Simulation summary

DFT (r2SCAN) run on TaWCN (Pmm2), Bi substituting for Ta, 12.5% Bi finished: density of electronic states g(E) within roughly 0.4 eV on either side of the Fermi level = 0.151 states/eV per atom